{"formula": "A15 PdV3", "case": "Cd_V center, 1 in 24", "xc": "r²SCAN+rVV10", "energy of substitution [eV]": 0.88}
{"formula": "Sn2TiO4", "sg": "P42/mbc", "case": "Rh substituting for Ti, 1 in 4", "xc": "GGA-PBEsol", "energy of substitution [eV]": 6.95}
{"formula": "SnSi6CGe6", "sg": "Cm", "case": "Bi_Ge center (site 6 of 6), 1 in 18", "xc": "LDA", "remark": "doubtful: it includes the strain energy of another functional's geometry", "energy of substitution [eV]": 1.19}
{"formula": "AlScY2O6", "sg": "R-3", "case": "Pb_Sc center, 1 in 4", "xc": "r²SCAN", "energy of substitution [eV]": 9.06}
{"formula": "Mg2SiO4", "sg": "Fd-3m", "case": "Zr substituting for Mg, 1 in 8", "xc": "GGA-PBEsol", "energy of substitution [eV]": 2.68}
{"formula": "V2Ta Laves phase", "sg": "Fd-3m", "case": "In_V center, 1 in 16", "xc": "LDA", "remark": "doubtful: it includes the strain energy of another functional's geometry", "energy of substitution [eV]": 0.61}
{"formula": "Mo3WS2Te6", "sg": "Pm", "case": "Nb_Mo center (site 3 of 3), 1 in 6", "xc": "r²SCAN+SOC", "remark": "doubtful: it includes the strain energy of another functional's geometry", "energy of substitution [eV]": -0.99}
{"formula": "Pt2MnMg", "sg": "P4/mmm", "case": "Zn_Mn center, 1 in 8", "xc": "PET-OMat-S (machine-learned potential)", "remark": "not the ground state", "energy of substitution [eV]": -0.41}
{"formula": "PdCo4Se8", "sg": "I-4m2", "case": "Zn_Co center, 1 in 8", "xc": "GGA-PBEsol", "energy of substitution [eV]": 0.75}
{"formula": "Ti2Nb4N3", "sg": "Cm", "case": "Sb substituting for Nb (site 3 of 3), 1 in 12", "xc": "r²SCAN", "energy of substitution [eV]": 3.65}
{"formula": "Sc3SnO", "sg": "Pm-3m", "case": "C substituting for O, 1 in 8", "xc": "SevenNet-0 (machine-learned potential)", "energy of substitution [eV]": 4.37}
{"formula": "ZrTiSe4", "sg": "P2/m", "case": "Bi substituting for Zr, 1 in 4", "xc": "r²SCAN+rVV10", "remark": "doubtful: it includes the strain energy of another functional's geometry", "energy of substitution [eV]": 4.35}
{"formula": "OsHCl6", "sg": "C2/m", "case": "Tc_Os center, 1 in 4", "xc": "SCAN+rVV10", "remark": "doubtful: it includes the strain energy of another functional's geometry", "energy of substitution [eV]": -1.57}
{"formula": "Ti2Si2MoC5", "sg": "P3m1", "case": "Pt_Ti center (site 1 of 2), 1 in 8", "xc": "PET-OMat-S (machine-learned potential)", "energy of substitution [eV]": 2.15}
{"formula": "Pd3In", "sg": "Pm-3m", "case": "Sc substituting for Pd, 1 in 24", "xc": "WC", "remark": "doubtful: it includes the strain energy of another functional's geometry", "energy of substitution [eV]": -2.32}
{"formula": "Hg7CdTe8", "sg": "Cm", "case": "Se_Te center (site 3 of 8), 1 in 24", "xc": "r²SCAN+D4", "remark": "doubtful: it includes the strain energy of another functional's geometry", "energy of substitution [eV]": -0.06}
{"formula": "PbCO2Cl", "sg": "C2/m", "case": "I substituting for Cl, 1 in 8", "xc": "MACE-MPA-0 (machine-learned potential)", "energy of substitution [eV]": 0.89}
{"formula": "Sr2CuZn2Sb3", "sg": "P63/mmc", "case": "Mg substituting for Cu, 1 in 6", "xc": "MACE-MPA-0 (machine-learned potential)", "energy of substitution [eV]": 0.11}
{"formula": "Pb8S3Se4Te", "sg": "P4/mmm", "case": "Br_Se center (site 2 of 2), 1 in 8", "xc": "rev-vdW-DF2", "remark": "doubtful: it includes the strain energy of another functional's geometry", "energy of substitution [eV]": 0.01}
{"formula": "In3GaNAs3", "sg": "P1", "case": "Si substituting for Ga, 1 in 4", "xc": "r²SCAN", "energy of substitution [eV]": 0.36}
{"formula": "epsilon-indium monoselenide", "sg": "P-6m2", "case": "Y_In center (site 2 of 2), 1 in 16", "xc": "vdW-DF2", "energy of substitution [eV]": -1.91}
{"formula": "MoSn3S4Te4", "sg": "Cm", "case": "Se substituting for Te (4-fold site), 1 in 8", "xc": "r²SCAN+SOC", "remark": "doubtful: it includes the strain energy of another functional's geometry", "energy of substitution [eV]": -0.47}
{"formula": "TiHf4S10", "sg": "P-3m1", "case": "Nb_Ti center, 1 in 4", "xc": "TM", "remark": "doubtful: it includes the strain energy of another functional's geometry", "energy of substitution [eV]": 1.00}
{"formula": "MgNi2P2", "sg": "I4/mmm", "case": "Cu substituting for Ni, 1 in 10", "xc": "SevenNet-0 (machine-learned potential)", "energy of substitution [eV]": 0.77}
{"formula": "CeIr2Sn2", "sg": "Cmme", "case": "La substituting for Ce, 1 in 6", "xc": "r²SCAN", "remark": "doubtful: it includes the strain energy of another functional's geometry", "energy of substitution [eV]": -0.91}
{"formula": "Sn3Y2La3", "sg": "P6_3/mcm", "case": "Bi_Sn center, 1 in 12", "xc": "GGA-PBEsol", "energy of substitution [eV]": -0.23}
{"formula": "Cu3SbS4", "sg": "Pmn2_1", "case": "Te_S center (site 3 of 3), 1 in 16", "xc": "GGA-PBEsol", "energy of substitution [eV]": 0.77}
{"formula": "Ir6WNb", "sg": "P-6m2", "case": "Mn_W center, 1 in 6", "xc": "SevenNet-0 (machine-learned potential)", "energy of substitution [eV]": 0.41}
{"formula": "Sn3Ti2SSe9", "sg": "P1", "case": "Bi_Se center (site 6 of 9), 1 in 18", "xc": "HSE06+D3(BJ)", "energy of substitution [eV]": 0.85}
{"formula": "Cu2CdGeSe2Te2", "sg": "C2", "case": "Pb substituting for Ge, 1 in 4", "xc": "GGA-PBEsol", "energy of substitution [eV]": 0.37}
{"formula": "HgMgO2", "sg": "R-3m", "case": "Ca_Mg center, 1 in 13", "xc": "optPBE-vdW", "remark": "doubtful: it includes the strain energy of another functional's geometry", "energy of substitution [eV]": -0.62}
{"formula": "LaTiNbO6", "sg": "C2", "case": "N substituting for O (site 2 of 6), 1 in 24", "xc": "GGA-PBEsol", "energy of substitution [eV]": 5.46}